Simulation summary

formula	case	theory	remark	thermodynamic energy threshold E_thr at 0 K [eV]
gas-phase dissociative ionization e⁻ + HfCl2(NMe2) → HfCl(NMe2) + Cl⁺ + 2 e⁻	-	B2GP-PLYP-D3(BJ)//ωB97X-D3(BJ)	not checked against measurements; the spin-orbit correction may lower a closed shell slightly too much	18.10
ScCl(SH)⁺ + Cl + 2e⁻ channel in electron ionization of gaseous ScCl2(SH)	-	B2GP-PLYP-D3(BJ)//ωB97X-D3(BJ)	not checked against measurements	12.11
gas-phase dissociative ionization e⁻ + Rh(MeCp)(C4H6) → Rh(MeCp)⁺ + 1,3-C4H6 + 2 e⁻	ligand: butadiene	r2SCAN-D4//ωB97X-D3(BJ)	not checked against measurements	9.76
electron-induced heterolysis VO2(OH) → VO2⁺ + OH⁻ in the gas phase	-	B2GP-PLYP-D3(BJ)//ωB97X-D3(BJ)	not checked against measurements	11.08
the gas-phase dissociative electron attachment e⁻ + CF3COOH → CF3⁻ + HOCO	parent molecule: trifluoroacetic acid	PBE0-D3(BJ)//ωB97X-D3(BJ)	not checked against measurements	2.21
the gas-phase ion-pair formation e⁻ + GaMe2(NH2) → GaMe(NH2)⁺ + CH3⁻ + e⁻	-	r2SCAN-D4//ωB97X-D3(BJ)	not checked against measurements	9.53
the gas-phase dissociative electron attachment e⁻ + IrFCl3 → IrCl3 + F⁻	-	r2SCAN-D4//ωB97X-D3(BJ)	not checked against measurements	0.29
gas-phase ion-pair formation e⁻ + MeCH=NH → CH2CHNH⁺ (rearranged) + H⁻ + e⁻	parent molecule: ethanimine	B2GP-PLYP-D3(BJ)//ωB97X-D3(BJ)	not checked against measurements	11.50
gas-phase dissociative electron attachment e⁻ + PH(NHMe)2 → P(NHMe)2 + H⁻	-	ωB97M-V//ωB97X-D3(BJ)	not checked against measurements	2.54
the gas-phase dissociative electron attachment e⁻ + GaH2(NH3) → GaH(NH3)⁻ (as loosely held pieces) + H	-	B2GP-PLYP-D3(BJ)//ωB97X-D3(BJ)	not checked against measurements	2.06
gas-phase dissociative electron attachment e⁻ + InH2(NEtMe) → InH(NEtMe) + H⁻	-	ωB97M-V//ωB97X-D3(BJ)	not checked against measurements	2.31
gas-phase dissociative ionization e⁻ + Zr(NMe2) → Zr + NMe2⁺ + 2 e⁻	-	ωB97M-V//ωB97X-D3(BJ)	not checked against measurements; a ground state's spin is unsure; an atom's spin-orbit lowering may be too small; the ion is taken intact, though it has a lower isomer	12.24
dissociative electron capture by gaseous InH2(OH2) to form atomic hydrogen and InH(OH2)⁻ (a loose cluster of fragments)	-	CCSD(T)//ωB97X-D3(BJ)	not checked against measurements	1.02
the gas-phase dissociative ionization e⁻ + Y(SiH3)Cl2 → Y(SiH3)Cl + Cl⁺ + 2 e⁻	-	CCSD(T)//ωB97X-D3(BJ)	not checked against measurements	18.31
gas-phase ion-pair formation e⁻ + Mo(CO)5(CNMe) → Mo(CO)5⁺ + CNMe⁻ (as loosely held pieces) + e⁻	CNMe: methyl isocyanide	ωB97M-V//ωB97X-D3(BJ)	not checked against measurements; far from the other functionals	9.85
the gas-phase ion-pair formation e⁻ + SiOFBr → SiOBr⁺ + F⁻ + e⁻	-	B2GP-PLYP-D3(BJ)//ωB97X-D3(BJ)	not checked against measurements	11.65
gas-phase dissociative electron attachment e⁻ + Y(OMe)3 → Y(OMe)2 + OCH3⁻	-	r2SCAN-D4//ωB97X-D3(BJ)	not checked against measurements	3.10
gas-phase dissociative electron attachment e⁻ + GeMe3Et → GeMe2Et + CH3⁻	-	ωB97M-V//ωB97X-D3(BJ)	not checked against measurements	3.39
the gas-phase ion-pair formation e⁻ + SiMe3(StBu) → SiMe2(StBu)⁺ + CH3⁻ + e⁻	-	PBE0-D3(BJ)//ωB97X-D3(BJ)	not checked against measurements	9.59
the gas-phase dissociative ionization e⁻ + Nb(O)Me → NbMe⁺ + O + 2 e⁻	-	PBE0-D3(BJ)//ωB97X-D3(BJ)	not checked against measurements	14.11
the gas-phase dissociative ionization e⁻ + InBr3(NCMe) → InBr3⁺ + MeCN + 2 e⁻	NCMe: acetonitrile	B2GP-PLYP-D3(BJ)//ωB97X-D3(BJ)	not checked against measurements	11.04
the gas-phase ion-pair formation e⁻ + ReO(NH2) → Re(NH2)⁺ + O⁻ + e⁻	-	CCSD(T)//ωB97X-D3(BJ)	not checked against measurements; some of this molecule's thresholds have a large triples correction	12.56
gas-phase dissociative electron attachment e⁻ + AlCl(OSiMe3) → AlCl + OSiMe3⁻	-	ωB97M-V//ωB97X-D3(BJ)	not checked against measurements	0.58
electron-induced loss of a singly charged chlorine cation from gas-phase RuOCl3 leaving neutral RuOCl2 and 2 free electrons	-	r2SCAN-D4//ωB97X-D3(BJ)	not checked against measurements; a ground state's spin is unsure	15.72
AlFI⁺ + F + 2e⁻ channel in electron ionization of gaseous AlF2I	-	B2GP-PLYP-D3(BJ)//ωB97X-D3(BJ)	not checked against measurements	14.21
electron-induced dipolar dissociation of gaseous PtCl2 into Cl⁻ and PtCl⁺	-	r2SCAN-D4//ωB97X-D3(BJ)	not checked against measurements	9.92
electron-induced cleavage of a free Ta(SiH3)F4 molecule into neutral TaF4, the SiH3⁺ fragment ion and 2 outgoing electrons	-	B2GP-PLYP-D3(BJ)//ωB97X-D3(BJ)	not checked against measurements	10.40
OH⁻ + HfO fragmentation channel in DEA to gaseous HfO(OH)	-	r2SCAN-D4//ωB97X-D3(BJ)	not checked against measurements	3.53
gas-phase dissociative electron attachment e⁻ + AsMe2(iPr) → AsMe(iPr)⁻ + CH3	-	CCSD(T)//ωB97X-D3(BJ)	not checked against measurements	1.92
gas-phase dissociative ionization e⁻ + InMe2(CH2SiMe3) → InMe2 + CH2SiMe3⁺ (rearranged) + 2 e⁻	-	ωB97M-V//ωB97X-D3(BJ)	not checked against measurements	9.15
the gas-phase dissociative ionization e⁻ + Ti(NCO)4 → Ti(NCO)3 + NCO⁺ + 2 e⁻	-	r2SCAN-D4//ωB97X-D3(BJ)	not checked against measurements	16.09
gas-phase dissociative ionization e⁻ + (CH2SiCl2)2 → C2H4Cl3Si2 (SMILES Cl[Si]1C[Si](Cl)(Cl)C1) + Cl⁺ + 2 e⁻	parent molecule: 1,1,3,3-tetrachloro-1,3-disilacyclobutane	ωB97M-V//ωB97X-D3(BJ)	not checked against measurements	17.80